Calculated properties

Q: What does DFT-PBEsol give for GeHf2N8Si3 (Cm)?
A: The mean Ge–neighbor distance (3 nearest neighbors) is 1.978 Å and the mean Si–neighbor distance (3 nearest neighbors) is 1.828 Å.

Q: What does DFT-PBE give for Ge3PbSe3Te (Cm)?
A: The mean Ge–neighbor distance (3 nearest neighbors) is 2.718 Å and the mean Pb–neighbor distance (3 nearest neighbors) is 2.981 Å.